NbMoCN [P3m1], +2.4% biaxial strain in the (0001) plane, other dimensions held; DFT (r2SCAN); density of states within about 0.2 eV of the Fermi level 0.363 states/eV per atom
AlCoRhTi [P4mm, #99]; rSCAN; density of states within about 0.2 eV of the Fermi level 0.616 states/eV per atom; mean Fermi velocity 2.782 10⁵ m/s
ScBSe₃ [I-4m2, #119], (001) biaxial strain, ε = +1.5%; DFT (PBE) (remark: doubtful); density of states within about 0.2 eV of the Fermi level 0.220 states/eV per atom
WVN [P4/nmm, #129]; WC; density of states within about 0.2 eV of the Fermi level 0.442 states/eV per atom
PbB₂CGe [Ima2, #46], external pressure of 6 GPa; DFT (PBEsol) (remark: doubtful); density of states within about 0.2 eV of the Fermi level 0.158 states/eV per atom
NbO [Pm-3m], +2% biaxial strain in the (001) plane, other dimensions held; DFT (LDA); density of states within about 0.2 eV of the Fermi level 0.401 states/eV per atom
Co₂RuSi₆ [P-3m1, #164], +2% biaxial strain in (11-20), no Poisson relaxation; DFT (r2SCAN); density of states within about 0.2 eV of the Fermi level 0.336 states/eV per atom; mean in-plane stress, positive in tension 7.906 GPa
TiMoN2 [P63/mmc], +1% biaxial strain in the (0001) plane; DFT (PBEsol); density of states within about 0.2 eV of the Fermi level 0.427 states/eV per atom
NiRu [R-3m, #166], +1.5% biaxial strain in (0001), no Poisson relaxation; AM05; density of states within about 0.2 eV of the Fermi level 1.474 states/eV per atom; mean Fermi velocity 3.411 10⁵ m/s
Mo₅WNb [Fmm2, #42], uniaxially strained by -1.6% along [001]; MS2; density of states within about 0.2 eV of the Fermi level 0.504 states/eV per atom
ZnAgLa [P-6m2, #187]; vdW-DF; density of states within about 0.2 eV of the Fermi level 0.815 states/eV per atom; mean Fermi velocity 3.880 10⁵ m/s; shear modulus (Hill average) 20.62 GPa; Young's modulus (Hill average) 54.27 GPa; elastic constant C11 91.40 GPa; elastic constant C12 42.60 GPa
fcc Ir [Fm-3m]; DFT (PBE); density of states within about 0.2 eV of the Fermi level 0.961 states/eV per atom; mean Fermi velocity 7.579 10⁵ m/s; shear modulus (Hill average) 219.5 GPa; Young's modulus (Hill average) 544.9 GPa; elastic constant C11 585.0 GPa; elastic constant C12 233.5 GPa [lab value: shear modulus = 200 GPa, Young's modulus = 517 GPa (fcc, 293 K, static), C11 = 590 GPa (fcc), C12 = 242 GPa (fcc, 298 K)]
dihafnium silicide (Hf₂Si) [R-3m, #166]; rev-vdW-DF2; density of states within about 0.2 eV of the Fermi level 0.405 states/eV per atom; mean Fermi velocity 3.171 10⁵ m/s
GaIn₂NAs₂ [P3m1, #156]; DFT (r2SCAN); density of states within about 0.2 eV of the Fermi level 0.145 states/eV per atom
NiCo₃Si₄ [R3, #146], (0001) biaxial strain, ε = +1.5%; DFT (PBEsol); density of states within about 0.2 eV of the Fermi level 0.404 states/eV per atom
Ni₃Y₂AsCl [R3m, #160], keeping the Y₂Ni₃PCl lattice; DFT (LDA); density of states within about 0.2 eV of the Fermi level 0.494 states/eV per atom
HfMoS₄ [Cmmm, #65]; DFT (PBEsol); density of states within about 0.2 eV of the Fermi level 0.718 states/eV per atom
MoW [Cmmm, #65], (010) biaxial strain, ε = +1.5%; DFT (LDA); density of states within about 0.2 eV of the Fermi level 0.547 states/eV per atom; mean Fermi velocity 8.080 10⁵ m/s; mean in-plane stress, positive in tension 7.466 GPa
NiIrGeSi [Pm, #6]; SCAN; density of states within about 0.2 eV of the Fermi level 0.326 states/eV per atom
Ga₄As₃Bi [Pmm2, #25], external pressure of 4 GPa; DFT (PBEsol); density of states within about 0.2 eV of the Fermi level 0.014 states/eV per atom
Co₃ScP₂ [P6/mmm, #191], +3.6% shear deformation between [1-100] and [0001]; DFT (r2SCAN); density of states within about 0.2 eV of the Fermi level 0.485 states/eV per atom; spin polarisation near the Fermi level 18.96 %; largest spin moment on one atom 0.041 μB
AgHf₂ [I4/mmm, #139]; DFT (r2SCAN); density of states within about 0.2 eV of the Fermi level 0.359 states/eV per atom; mean Fermi velocity 4.984 10⁵ m/s
Pt₃SSe₅ [R3, #146], (0001) biaxial strain, ε = -1.5%; PBE+D3(BJ) (remark: doubtful); density of states within about 0.2 eV of the Fermi level 0.193 states/eV per atom
PdPt₃Si₄ [Pm, #6], (100) biaxial strain, ε = +3.6%; DFT (PBEsol); density of states within about 0.2 eV of the Fermi level 0.291 states/eV per atom; energy relative to the unstrained cell 33.30 meV/atom; mean in-plane stress, positive in tension 9.206 GPa